Relaxed structures from a DFT study of a Si vacancy near the interface of Al2O3 on Si(001)

They can include metastable forms and reference structures, such as a clean host or a free molecule. Learned potentials proposed many of the starting structures, and made any amorphous part.

A periodic cell (Al54H4O93Si103), relaxed in r2SCAN:
254
Lattice="10.8885 0 0 0 10.8885 0 0.0498 0.3116 31.9149" pbc="T T T"
O 1.417 4.225 0.076
O 3.949 7.122 0.062
Si 8.379 2.534 0.511
Si 0.214 5.296 0.544
Si 5.026 5.961 0.495
Si 5.977 10.404 0.506
Si 10.701 0.409 0.675
Si 2.54 3.174 0.724
Si 2.992 8.274 0.739
Si 7.726 8.743 0.67
Si 6.864 1.346 1.818
Si 6.731 6.945 1.823
Si 1.353 6.959 1.843
Si 9.51 4.133 1.851
Si 9.477 9.694 1.913
Si 1.409 1.535 1.985
Si 4.099 4.368 1.961
Si 4.291 9.666 2.033
Si 5.754 3.087 3.061
Si 7.917 5.324 3.082
Si 10.834 8.248 3.212
Si 2.887 0.211 3.269
Si 10.85 2.858 3.329
Si 2.711 5.652 3.331
Si 8.176 0.158 3.359
Si 5.529 8.245 3.395
Si 9.377 6.798 4.532
Si 4.295 1.683 4.555
Si 1.362 4.241 4.645
Si 1.401 9.667 4.557
Si 9.429 1.613 4.712
Si 4.194 6.845 4.712
Si 6.866 9.64 4.715
Si 2.794 2.888 5.95
Si 0.013 0.163 5.966
Si 5.487 0.193 5.978
Si 10.85 5.589 5.962
Si 8.21 8.243 6.008
Si 2.766 8.296 5.992
Si 8.021 3.038 6.07
Si 5.624 5.423 6.053
Si 1.412 1.505 7.311
Si 1.362 6.952 7.324
Si 9.583 9.65 7.325
Si 4.104 9.696 7.328
Si 6.821 1.524 7.395
Si 4.122 4.215 7.366
Si 9.531 4.25 7.382
Si 6.839 6.918 7.389
Si 2.736 0.137 8.708
Si 8.226 0.127 8.699
Si 0.031 2.85 8.694
Si 2.744 5.595 8.691
Si 0.04 8.323 8.712
Si 5.458 8.321 8.702
Si 5.441 2.863 8.752
Si 8.21 5.603 8.772
Si 1.386 4.225 10.048
Si 4.089 1.489 10.07
Si 9.565 1.491 10.09
Si 6.832 4.221 10.091
Si 4.11 6.942 10.072
Si 9.567 6.993 10.087
Si 1.381 9.67 10.095
Si 6.851 9.664 10.059
Si 5.503 0.166 11.391
Si 2.723 2.84 11.409
Si 0.034 5.609 11.395
Si 2.742 8.289 11.436
Si 10.905 0.129 11.488
Si 8.167 2.843 11.452
Si 5.514 5.609 11.453
Si 8.197 8.32 11.463
Si 4.146 4.17 12.708
Si 9.524 4.28 12.725
Si 4.166 9.674 12.694
Si 1.385 1.51 12.828
Si 1.369 6.927 12.804
Si 6.818 1.474 12.855
Si 6.885 6.958 12.87
Si 9.507 9.677 12.874
Si 2.809 5.51 14.027
Si 10.826 2.932 14.077
Si 5.511 8.41 14.123
Si 2.837 10.981 14.079
Si 5.435 2.855 14.182
Si 8.253 5.559 14.244
Si 10.861 8.267 14.187
Si 8.135 0.139 14.299
Si 4.133 6.962 15.28
Si 1.429 4.182 15.38
Si 1.419 9.666 15.389
Si 9.482 1.65 15.542
Si 4.086 1.462 15.573
Si 6.808 4.185 15.557
Si 9.58 6.929 15.702
Si 6.75 9.67 15.737
Si 0.445 0.599 16.434
Si 2.147 2.275 16.586
Si 2.656 8.129 16.635
Si 5.668 5.892 16.664
Si 0.503 5.795 16.773
Si 7.956 8.085 17.046
Si 5.575 0.419 17.111
Si 7.938 2.719 17.06
O 1.555 7.008 17.183
O 6.835 6.888 17.312
O 6.948 1.373 17.526
H 4.868 5.352 17.781
O 3.587 8.712 17.806
H 0.133 0.311 17.862
O 2.192 2.346 18.249
O 0.419 5.023 18.216
O 8.507 8.739 18.411
O 8.275 3.34 18.488
O 5.177 0.362 18.749
Al 1.607 0.842 19.294
Al 1.06 3.617 19.258
O 1.5 10.017 19.282
Al 7.012 0.876 19.422
Al 3.733 8.258 19.464
O 8.775 0.602 19.611
O 2.504 4.663 19.593
O 5.436 7.613 19.599
O 0.337 2.042 19.69
O 5.428 4.688 19.831
Al 1.164 6.04 19.756
O 7.924 5.609 19.866
Al 8.642 9.627 19.944
Al 6.262 6.153 20.029
O 2.251 7.464 20.011
O 10.693 7.199 20.097
Al 7.621 3.772 20.157
O 6.575 2.285 20.328
O 6.902 10.154 20.33
Al 0.859 8.772 20.359
Al 4.428 11.079 20.435
O 2.884 1.036 20.521
Al 9.824 1.593 20.636
Al 3.909 4.417 20.574
O 0.283 4.67 20.585
Al 9.125 6.625 20.71
O 4.281 9.383 20.72
O 10.173 9.622 20.809
Al 6.026 8.695 20.986
O 8.084 8.101 21.096
O 9.068 3.127 21.17
O 4.134 3.025 21.632
O 6.108 6.618 21.783
O 5.225 0.719 21.938
O 3.412 5.488 22.001
O 10.61 0.923 22.051
Al 2.81 1.9 22.067
Al 5.849 2.488 22.075
O 6.928 4.049 22.06
O 1.383 9.205 22.114
Al 10.44 4.426 22.152
O 9.087 5.682 22.24
O 1.522 3.108 22.379
Al 10.646 10.026 22.522
Al 4.656 6.457 22.753
O 6.224 9.127 22.75
O 7.37 1.659 22.914
Al 8.21 8.436 22.898
Al 6.673 10.92 22.919
Al 8.327 3.109 22.979
Al 2.178 4.637 22.975
O 0.724 5.597 23.059
Al 7.227 5.567 23.104
O 10.001 8.294 23.181
O 2.176 0.886 23.339
O 3.987 7.953 23.267
O 8.358 10.208 23.261
Al 2.433 8.76 23.41
Al 0.427 1.799 23.518
O 10.071 3.162 23.455
Al 10.908 6.982 23.95
O 5.296 2.718 23.972
O 5.491 5.56 23.986
O 7.66 7.138 23.965
O 7.951 4.337 24.315
Al 4.987 9.167 24.282
O 10.759 10.807 24.251
O 2.997 4.116 24.425
O 5.743 10.816 24.512
O 1.47 7.832 24.574
Al 4.757 4.194 24.708
O 3.209 9.751 24.723
Al 9.144 10.471 24.847
Al 2.149 0.433 25.092
Al 5.079 1.41 25.096
O 1.042 2.048 25.302
O 10.254 6.147 25.357
Al 8.874 5.051 25.596
O 5.717 8.278 25.649
O 3.45 1.564 25.704
Al 7.407 7.669 25.654
O 8.566 9.034 25.711
Al 2.32 3.15 25.854
O 8.566 0.596 26.195
Al 2.004 8.429 26.198
O 1.44 10.209 26.438
O 4.494 4.331 26.484
O 1.85 4.899 26.546
O 7.727 6.087 26.451
O 5.879 2.003 26.57
O 9.879 4.214 26.811
O 3.472 7.427 26.753
Al 0.284 5.732 26.911
Al 3.391 5.693 27.055
Al 7.36 1.36 27.182
O 0.802 7.507 27.177
Al 5.186 8.101 27.414
Al 8.237 9.743 27.375
O 2.738 2.881 27.737
Al 4.727 2.853 27.68
O 7.255 8.281 27.686
Al 0.416 10.852 27.744
Al 9.681 2.97 27.994
O 9.947 9.712 27.973
O 7.968 2.648 28.165
Al 7.619 6.582 28.176
O 7.059 10.88 28.228
O 10.621 1.51 28.335
O 5.656 6.533 28.25
O 4.681 9.42 28.37
O 9.441 6.881 28.539
Al 10.656 8.117 28.486
O 0.518 5.219 28.681
O 4.437 1.345 28.786
O 3.314 5.271 28.836
Al 1.907 4.184 28.869
O 1.806 10.931 28.931
Al 2.707 1.534 28.957
O 5.601 3.771 28.952
Al 5.454 10.739 29.123
O 7.96 5.218 29.3
Al 4.997 5.395 29.402
Al 7.284 3.628 29.517
Al 9.817 5.401 29.623
O 9.91 3.506 29.683
O 1.647 2.686 29.897
O 0.605 8.552 29.878
Al 10.852 2.061 30.181
Al 1.407 9.931 30.372
O 5.685 10.867 30.849
O 0.394 0.406 31.023
O 5.494 5.584 31.019
O 7.534 3.119 31.127
O 10.293 6.013 31.172
H 8.209 8.695 31.2
H 3.395 2.858 31.555
O 2.584 9.669 31.556
O 9.799 1.953 31.857

A periodic cell (Al54H4O93Si103), relaxed in r2SCAN:
254
Lattice="10.8885 0 0 0 10.8885 0 0.0498 0.3116 31.9149" pbc="T T T"
O 4.013 7.098 0.147
Si 0.316 5.256 0.472
Si 5.087 5.917 0.544
Si 5.949 10.499 0.49
Si 8.372 2.592 0.551
Si 7.659 8.838 0.554
Si 10.69 0.432 0.689
Si 2.603 3.149 0.694
Si 3.035 8.275 0.746
Si 9.61 4.198 1.834
Si 1.36 6.937 1.787
Si 6.826 7.015 1.774
Si 9.448 9.665 1.818
Si 6.866 1.365 1.868
Si 1.42 1.557 1.981
Si 4.098 4.339 2.01
Si 4.306 9.704 2.035
Si 8.462 5.866 3.036
Si 10.635 8.045 3.072
Si 5.584 2.919 3.19
Si 2.768 0.107 3.272
Si 8.219 0.11 3.339
Si 10.887 2.895 3.333
Si 2.684 5.672 3.322
Si 5.577 8.269 3.364
Si 7.024 4.391 4.496
Si 1.259 9.526 4.509
Si 4.16 1.542 4.598
Si 9.567 1.503 4.671
Si 1.249 4.391 4.679
Si 4.117 6.969 4.662
Si 7.036 9.502 4.722
Si 0.057 0.096 5.946
Si 5.542 5.591 5.928
Si 5.55 0.112 5.977
Si 2.733 2.929 5.964
Si 8.219 2.939 5.956
Si 2.716 8.327 5.957
Si 10.728 5.815 6.069
Si 8.463 8.091 6.081
Si 1.414 1.491 7.305
Si 6.866 1.54 7.321
Si 4.159 4.243 7.296
Si 4.109 9.681 7.312
Si 9.558 4.26 7.377
Si 6.878 6.918 7.362
Si 1.399 6.986 7.378
Si 9.627 9.66 7.373
Si 2.768 0.148 8.697
Si 8.235 0.162 8.684
Si 0.052 2.855 8.686
Si 5.485 2.886 8.685
Si 2.802 5.59 8.68
Si 5.487 8.32 8.678
Si 8.196 5.571 8.765
Si 0.088 8.354 8.764
Si 4.131 1.516 10.029
Si 1.423 4.228 10.025
Si 6.868 9.681 10.033
Si 9.582 1.507 10.091
Si 6.839 4.212 10.096
Si 4.15 6.945 10.069
Si 9.577 6.986 10.064
Si 1.426 9.699 10.123
Si 5.527 0.184 11.37
Si 2.757 2.85 11.391
Si 0.059 5.612 11.373
Si 2.782 8.298 11.436
Si 8.215 8.329 11.441
Si 0.04 0.15 11.491
Si 8.185 2.85 11.455
Si 5.537 5.612 11.457
Si 4.165 4.178 12.708
Si 9.551 4.292 12.715
Si 4.198 9.691 12.687
Si 1.413 1.528 12.821
Si 1.391 6.934 12.789
Si 6.838 1.479 12.851
Si 6.911 6.971 12.862
Si 9.526 9.685 12.86
Si 2.826 5.52 14.023
Si 10.85 2.946 14.072
Si 5.539 8.424 14.117
Si 2.861 10.993 14.071
Si 5.456 2.862 14.178
Si 8.282 5.575 14.236
Si 10.882 8.275 14.175
Si 8.156 0.145 14.294
Si 4.155 6.975 15.272
Si 1.446 4.195 15.381
Si 1.439 9.676 15.377
Si 9.503 1.661 15.535
Si 6.834 4.197 15.545
Si 4.104 1.473 15.572
Si 9.602 6.944 15.698
Si 6.771 9.682 15.738
Si 0.463 0.606 16.428
Si 2.164 2.286 16.586
Si 2.676 8.142 16.628
Si 5.69 5.903 16.656
Si 0.522 5.809 16.771
Si 7.976 8.097 17.046
Si 5.593 0.432 17.111
Si 7.957 2.731 17.057
O 1.578 7.021 17.177
O 6.855 6.899 17.308
O 6.966 1.387 17.524
H 4.892 5.355 17.77
O 3.602 8.729 17.803
H 0.149 0.314 17.855
O 2.205 2.358 18.249
O 0.433 5.041 18.216
O 8.522 8.75 18.414
O 8.29 3.356 18.485
O 5.192 0.377 18.748
Al 1.619 0.857 19.296
Al 1.071 3.633 19.258
O 1.512 10.033 19.286
Al 7.026 0.89 19.423
Al 3.747 8.274 19.461
O 8.788 0.616 19.612
O 2.515 4.678 19.593
O 5.449 7.629 19.596
O 0.347 2.058 19.687
O 5.438 4.704 19.83
Al 1.176 6.056 19.758
O 7.936 5.625 19.868
Al 8.655 9.641 19.947
Al 6.273 6.168 20.03
O 2.264 7.48 20.009
O 10.705 7.215 20.101
Al 7.635 3.787 20.156
O 6.589 2.301 20.327
O 6.915 10.169 20.332
Al 4.44 0.206 20.436
Al 0.871 8.788 20.364
O 2.896 1.051 20.524
Al 9.837 1.608 20.637
Al 3.92 4.434 20.575
O 0.294 4.687 20.585
Al 9.136 6.64 20.714
O 4.293 9.398 20.719
O 10.184 9.636 20.813
Al 6.038 8.709 20.988
O 8.094 8.116 21.1
O 9.08 3.142 21.171
O 4.145 3.042 21.631
O 6.116 6.636 21.784
O 5.237 0.735 21.938
O 3.421 5.506 22
O 10.626 0.938 22.051
Al 2.821 1.918 22.069
Al 5.86 2.505 22.075
O 6.939 4.066 22.06
O 1.393 9.22 22.12
Al 10.452 4.44 22.154
O 9.098 5.697 22.243
O 1.53 3.125 22.376
Al 10.655 10.042 22.525
Al 4.664 6.475 22.754
O 6.232 9.143 22.754
O 7.38 1.675 22.914
Al 8.22 8.452 22.903
Al 6.682 10.936 22.921
Al 8.337 3.125 22.98
Al 2.188 4.652 22.973
O 0.734 5.612 23.064
Al 7.235 5.583 23.105
O 10.01 8.31 23.187
O 2.191 0.905 23.347
O 3.995 7.969 23.275
O 8.367 10.225 23.263
Al 2.442 8.779 23.42
Al 0.436 1.813 23.522
O 10.081 3.176 23.457
O 5.307 2.735 23.97
O 5.5 5.576 23.986
Al 10.917 6.997 23.956
O 7.667 7.154 23.969
O 7.959 4.353 24.316
Al 4.996 9.184 24.29
O 10.763 10.828 24.253
O 3.011 4.12 24.414
O 5.752 10.834 24.516
O 1.477 7.851 24.584
Al 4.766 4.21 24.708
O 3.22 9.771 24.731
Al 9.15 10.49 24.85
Al 2.166 0.457 25.102
Al 5.091 1.431 25.098
O 1.053 2.066 25.304
O 10.255 6.167 25.362
Al 8.877 5.067 25.601
O 3.465 1.59 25.72
Al 7.412 7.684 25.659
O 5.723 8.295 25.66
O 8.565 9.053 25.711
Al 2.32 3.183 25.855
O 8.574 0.614 26.202
Al 2.014 8.446 26.208
O 1.45 10.229 26.443
O 4.496 4.353 26.486
O 1.858 4.942 26.501
O 7.726 6.1 26.456
O 5.898 2.037 26.563
O 9.88 4.225 26.814
O 3.483 7.446 26.77
Al 0.297 5.747 26.907
Al 3.384 5.71 27.06
Al 7.368 1.38 27.186
O 0.813 7.525 27.189
Al 5.196 8.115 27.431
Al 8.238 9.76 27.375
O 2.719 2.919 27.742
Al 4.731 2.876 27.669
O 7.265 8.294 27.692
Al 0.419 10.859 27.751
Al 9.691 2.978 27.998
O 9.947 9.723 27.971
O 7.979 2.654 28.188
Al 7.626 6.593 28.182
O 7.056 10.898 28.225
O 10.631 1.518 28.343
O 5.671 6.551 28.28
O 4.692 9.429 28.396
O 9.453 6.882 28.531
Al 10.656 8.132 28.493
O 4.427 1.364 28.741
O 0.536 5.213 28.667
O 3.32 5.288 28.846
Al 2.702 1.545 28.935
Al 1.92 4.193 28.928
O 1.809 10.937 28.939
O 5.608 3.781 28.954
Al 5.448 10.774 29.118
O 7.971 5.227 29.307
Al 5.005 5.403 29.417
Al 7.289 3.64 29.534
Al 9.83 5.403 29.607
O 9.924 3.513 29.689
O 1.662 2.676 29.914
O 0.584 8.581 29.894
Al 10.86 2.069 30.19
Al 1.414 9.945 30.387
O 5.636 11 30.84
O 0.402 0.431 31.041
O 5.491 5.547 31.047
O 10.356 6.007 31.138
H 8.097 8.805 31.066
O 7.536 3.16 31.159
O 2.626 9.633 31.527
H 3.486 2.802 31.564
O 9.785 1.985 31.892
O 1.582 4.524 31.886

A periodic cell (Al54H4O93Si103, charge +1, net moment 1 μB), relaxed in r2SCAN:
254
Lattice="10.8885 0 0 0 10.8885 0 0.0498 0.3116 31.9149" pbc="T T T"
O 9.71 1.682 -0.002
O 1.347 4.191 0.112
O 3.997 7.071 0.126
Si 8.321 2.554 0.549
Si 5.068 5.894 0.531
Si 5.975 10.348 0.477
Si 0.177 5.288 0.565
Si 10.665 0.441 0.68
Si 2.507 3.163 0.718
Si 3.004 8.234 0.724
Si 7.733 8.701 0.66
Si 6.823 1.277 1.812
Si 1.358 6.938 1.835
Si 9.469 4.139 1.936
Si 6.745 6.943 1.884
Si 9.471 9.684 1.889
Si 1.396 1.525 1.984
Si 4.081 4.312 1.979
Si 4.277 9.656 2.007
Si 5.426 2.718 3.055
Si 2.814 0.134 3.242
Si 8.214 5.649 3.184
Si 0.007 8.299 3.179
Si 8.172 0.126 3.344
Si 10.873 2.856 3.335
Si 2.703 5.634 3.322
Si 5.515 8.273 3.393
Si 4.136 1.519 4.599
Si 9.539 6.96 4.606
Si 1.394 9.653 4.557
Si 9.486 1.542 4.674
Si 1.367 4.24 4.655
Si 4.137 6.906 4.678
Si 6.864 9.641 4.719
Si 0.042 0.145 5.972
Si 5.473 0.157 5.992
Si 2.768 2.872 5.964
Si 8.152 2.944 6.018
Si 0.021 5.613 5.989
Si 5.566 5.551 5.983
Si 2.752 8.317 6.001
Si 8.234 8.301 6.037
Si 1.403 1.505 7.33
Si 6.814 1.543 7.348
Si 4.162 4.212 7.306
Si 4.106 9.682 7.349
Si 9.54 4.267 7.353
Si 6.864 6.927 7.363
Si 1.396 6.963 7.355
Si 9.598 9.683 7.353
Si 2.742 0.14 8.715
Si 8.231 0.165 8.69
Si 0.026 2.857 8.691
Si 5.464 2.883 8.725
Si 2.793 5.595 8.676
Si 0.051 8.332 8.723
Si 5.47 8.312 8.7
Si 8.21 5.6 8.753
Si 4.105 1.505 10.05
Si 1.407 4.231 10.025
Si 6.861 9.679 10.041
Si 9.562 1.512 10.095
Si 6.842 4.228 10.085
Si 4.136 6.937 10.077
Si 9.57 6.992 10.074
Si 1.39 9.677 10.104
Si 5.511 0.176 11.377
Si 2.734 2.845 11.396
Si 0.051 5.615 11.377
Si 2.756 8.291 11.432
Si 8.207 8.331 11.449
Si 0.021 0.139 11.485
Si 8.171 2.857 11.457
Si 5.53 5.609 11.458
Si 4.152 4.174 12.704
Si 9.54 4.291 12.716
Si 4.178 9.682 12.685
Si 1.394 1.519 12.819
Si 1.379 6.93 12.796
Si 6.823 1.479 12.85
Si 6.897 6.968 12.864
Si 9.513 9.683 12.867
Si 2.815 5.513 14.025
Si 10.835 2.939 14.072
Si 5.521 8.418 14.117
Si 2.845 10.987 14.07
Si 5.438 2.857 14.179
Si 8.268 5.57 14.237
Si 10.869 8.271 14.18
Si 8.14 0.143 14.293
Si 4.141 6.968 15.273
Si 1.435 4.184 15.38
Si 1.427 9.671 15.379
Si 9.488 1.655 15.533
Si 6.819 4.191 15.543
Si 4.09 1.466 15.57
Si 9.59 6.936 15.698
Si 6.756 9.677 15.733
Si 0.444 0.597 16.429
Si 2.148 2.274 16.586
Si 2.663 8.135 16.63
Si 5.677 5.896 16.657
Si 0.51 5.798 16.774
Si 7.964 8.092 17.042
Si 5.58 0.424 17.11
Si 7.942 2.723 17.056
O 1.562 7.013 17.166
O 6.844 6.894 17.294
O 6.953 1.378 17.516
H 4.882 5.347 17.772
O 3.594 8.717 17.8
H 0.124 0.3 17.852
O 2.193 2.343 18.245
O 0.423 5.027 18.215
O 8.512 8.746 18.405
O 8.277 3.347 18.481
O 5.181 0.365 18.742
Al 1.61 0.84 19.3
Al 1.061 3.617 19.261
O 1.497 10.017 19.274
Al 7.017 0.878 19.423
Al 3.739 8.257 19.459
O 8.778 0.605 19.605
O 2.504 4.662 19.59
O 5.442 7.614 19.588
O 0.339 2.041 19.688
O 5.423 4.69 19.826
Al 1.167 6.039 19.765
O 7.923 5.612 19.862
Al 8.645 9.631 19.943
Al 6.26 6.152 20.031
O 2.254 7.465 20.002
O 10.694 7.197 20.098
Al 7.623 3.775 20.157
O 6.577 2.288 20.324
O 6.902 10.157 20.324
Al 0.86 8.772 20.357
Al 4.434 11.078 20.434
O 2.889 1.034 20.52
Al 9.825 1.595 20.636
Al 3.907 4.417 20.576
O 0.288 4.667 20.588
Al 9.122 6.629 20.708
O 4.285 9.382 20.714
O 10.174 9.624 20.807
Al 6.03 8.694 20.982
O 8.082 8.105 21.091
O 9.067 3.128 21.167
O 4.136 3.025 21.629
O 6.104 6.622 21.781
O 5.225 0.721 21.937
O 3.408 5.485 22.006
O 10.608 0.923 22.052
Al 2.819 1.895 22.069
Al 5.849 2.492 22.073
O 6.928 4.052 22.058
O 1.382 9.198 22.112
Al 10.433 4.433 22.152
O 9.083 5.686 22.236
O 1.534 3.104 22.393
Al 10.649 10.025 22.521
O 6.225 9.128 22.748
Al 4.653 6.459 22.751
O 7.364 1.663 22.917
Al 8.208 8.44 22.896
Al 6.672 10.922 22.921
Al 8.326 3.11 22.979
Al 2.174 4.639 22.984
O 0.719 5.598 23.061
Al 7.225 5.569 23.102
O 9.998 8.295 23.181
O 2.174 0.876 23.333
O 3.984 7.955 23.264
O 8.358 10.211 23.264
Al 2.428 8.754 23.413
Al 0.431 1.806 23.509
O 10.071 3.166 23.45
O 5.283 2.725 23.97
O 5.49 5.564 23.985
Al 10.903 6.983 23.952
O 7.661 7.139 23.963
O 7.952 4.34 24.315
Al 4.983 9.167 24.28
O 10.768 10.797 24.253
O 2.984 4.146 24.454
O 5.737 10.815 24.51
O 1.465 7.827 24.581
Al 4.755 4.202 24.712
O 3.199 9.741 24.732
Al 9.149 10.469 24.846
Al 2.137 0.422 25.083
Al 5.072 1.411 25.087
O 1.033 2.045 25.299
O 10.26 6.149 25.368
Al 8.872 5.056 25.596
Al 7.404 7.67 25.648
O 5.714 8.276 25.646
O 3.441 1.556 25.685
O 8.565 9.032 25.712
Al 2.322 3.129 25.85
O 8.568 0.596 26.195
Al 2.004 8.433 26.2
O 1.438 10.213 26.447
O 4.509 4.337 26.491
O 7.726 6.092 26.453
O 5.87 1.999 26.566
O 1.844 4.872 26.632
O 3.471 7.422 26.75
O 9.869 4.223 26.824
Al 0.271 5.747 26.933
Al 3.411 5.694 27.064
Al 7.353 1.356 27.173
O 0.802 7.518 27.199
Al 5.184 8.1 27.41
Al 8.232 9.742 27.37
O 2.761 2.859 27.719
Al 4.732 2.852 27.682
O 7.244 8.285 27.688
Al 0.407 10.861 27.74
Al 9.661 2.972 27.994
O 9.94 9.721 27.977
O 7.953 2.638 28.174
Al 7.61 6.586 28.176
O 7.05 10.877 28.219
O 10.617 1.522 28.332
O 5.65 6.533 28.264
O 4.662 9.414 28.364
Al 10.643 8.129 28.5
O 9.425 6.893 28.558
O 0.495 5.238 28.71
O 4.438 1.341 28.796
Al 1.898 4.197 28.778
O 3.319 5.269 28.843
O 1.789 10.938 28.948
Al 2.707 1.535 28.952
O 5.598 3.764 28.964
Al 5.447 10.731 29.101
O 7.948 5.218 29.301
Al 4.999 5.388 29.413
Al 7.282 3.626 29.525
Al 9.796 5.404 29.631
O 9.881 3.503 29.691
O 1.644 2.714 29.863
O 0.547 8.569 29.922
Al 10.861 2.085 30.161
Al 1.383 9.941 30.383
O 5.693 10.838 30.83
O 0.38 0.445 31.038
O 5.515 5.553 31.038
O 7.503 3.152 31.158
O 10.225 5.982 31.216
H 8.221 8.581 31.214
H 3.361 2.864 31.542
O 2.586 9.615 31.534
